{"formula": "GaO6V3", "sg": "R3", "xc": "DFT-PBE", "magnetic moment [μB/atom]": 0.20}
{"formula": "O5VW", "sg": "Pmn21", "xc": "DFT-PBEsol", "magnetic moment [μB/atom]": 0.12}
{"formula": "O6OsSr2Zn", "sg": "Fm-3m", "xc": "DFT-PBEsol", "magnetic moment [μB/atom]": 0.20}
{"formula": "vanadium diselenide (VSe2)", "case": "two-dimensional (2D) nanosheet", "xc": "DFT-HSE06", "magnetic moment [μB/atom]": 0.33}
{"formula": "Nb3Mo3CN5", "sg": "P3m1", "xc": "AM05", "magnetic moment [μB/atom]": 0.00}
{"formula": "Fe2AlO4 spinel", "sg": "Fd-3m", "case": "-1.5% biaxial strain in the (111) plane", "xc": "DFT-PBEsol", "magnetic moment [μB/atom]": 1.29}
{"formula": "NiPt", "sg": "R-3m", "case": "fixed PtCu cell", "xc": "optB88-vdW", "magnetic moment [μB/atom]": 0.51, "experiment": "unstrained NiPt (disordered, Fm-3m): saturation moment per atom 0.25 μB (disordered, vibrating sample magnetometer)"}
{"formula": "NbO8TiV2", "sg": "Cmmm", "xc": "HSEsol", "magnetic moment [μB/atom]": 0.25}
{"formula": "LiNiP3O9", "sg": "R3", "xc": "DFT-PBE", "magnetic moment [μB/atom]": 0.14}
{"formula": "AlMn2Zn", "sg": "P4/mmm", "xc": "DFT-PBE", "magnetic moment [μB/atom]": 1.25}
{"formula": "dicobalt boride (Co2B)", "sg": "I4/mcm", "xc": "DFT-PBEsol", "magnetic moment [μB/atom]": 0.58, "experiment": "saturation moment per atom 0.507 μB (printed per 3d atom)"}
{"formula": "Fe2Pt3Ni3", "sg": "P-4m2", "xc": "AM05", "magnetic moment [μB/atom]": 1.18}
{"formula": "BaCaO6V2", "sg": "P4/mmm", "xc": "DFT-PBEsol", "remark": "doubtful", "magnetic moment [μB/atom]": 0.07}
{"formula": "H6LiSrTi", "sg": "F-43m", "case": "uniaxially strained by -2% along [111]", "xc": "RPBE", "magnetic moment [μB/atom]": 0.11}
{"formula": "MoNbO8V2", "sg": "Pmmm", "xc": "DFT-PBEsol", "magnetic moment [μB/atom]": 0.32}
{"formula": "SSeV", "sg": "P-6m2", "case": "+1% equibiaxial strain in (0001)", "xc": "DFT-PBE", "magnetic moment [μB/atom]": 0.24}
{"formula": "Co5CuNi2", "sg": "P3m1", "case": "fixed Co5Ag2Cu cell", "xc": "DFT-PBE", "magnetic moment [μB/atom]": 1.21}
{"formula": "Cr2CsF8Rb", "sg": "Pmmn", "xc": "PBE+U", "magnetic moment [μB/atom]": 0.00}
{"formula": "FeMnNi6", "sg": "Fm-3m", "xc": "DFT-PBE", "magnetic moment [μB/atom]": 1.25}
{"formula": "Ba3Sn2RuO9", "sg": "P-3m1", "xc": "DFT-r2SCAN", "magnetic moment [μB/atom]": 0.13}
{"formula": "Ir2O8RuTa", "sg": "Cmm2", "xc": "DFT-PBE", "magnetic moment [μB/atom]": 0.07}
{"formula": "VAlO3", "sg": "R32", "case": "+3% uniaxial strain along [11-20]", "xc": "revPBE", "magnetic moment [μB/atom]": 0.40}
{"formula": "α-Sr2VO4", "sg": "I4/mmm", "case": "+1.5% biaxial strain in the (110) plane", "xc": "DFT-r2SCAN", "magnetic moment [μB/atom]": 0.14}
{"formula": "CrFe3Si4", "sg": "R3", "xc": "DFT-PBEsol", "magnetic moment [μB/atom]": 0.17}
{"formula": "IrNi3", "sg": "Pmm2", "case": "fixed Ru3Ir cell", "xc": "AM05", "magnetic moment [μB/atom]": 0.65}
{"formula": "CuMnSb", "sg": "I-4m2", "case": "-3% uniaxial strain along [100]", "xc": "DFT-PBEsol", "magnetic moment [μB/atom]": 0.00}
{"formula": "Mn2SSe", "sg": "R-3m", "case": "+3% equibiaxial strain in (0001)", "xc": "DFT-PBE", "magnetic moment [μB/atom]": 0.00}
{"formula": "AlCr4CuS8", "sg": "F-43m", "case": "pressure: 12 GPa", "xc": "DFT-PBE", "magnetic moment [μB/atom]": 0.85}
{"formula": "manganese selenide (MnSe)", "sg": "P63/mmc", "case": "pressure: 16 GPa", "xc": "revPBE", "remark": "not the ground state", "magnetic moment [μB/atom]": 1.16}
{"formula": "CuTi", "sg": "Pmma", "xc": "DFT-PBE", "magnetic moment [μB/atom]": 0.19}
{"formula": "CsCl-type iron monoaluminide", "case": "-1.2% equibiaxial strain in (001)", "xc": "DFT-PBE", "magnetic moment [μB/atom]": 0.35}
{"formula": "PbNi3Ti4O12", "sg": "Im-3", "xc": "PBE+U", "magnetic moment [μB/atom]": 0.30}